Calculated properties

| Formula | System | Functional | Remark | Stable charge across the gap of bixbyite In2O3 [e] |
|---|---|---|---|---|
| oxygen vacancy complexed with 2 H in the vicinity of the interface of amorphous Al2O3 with bixbyite-type In2O3(001) | within non-crystalline Al2O3, 0.1 Å from interface no. 1 | r2SCAN | one site in one model; shallow levels aren't counted; the passivant doesn't stay bonded at the defect; the defect moves or rebonds away from this site; includes a wider rearrangement of the stack | 4 |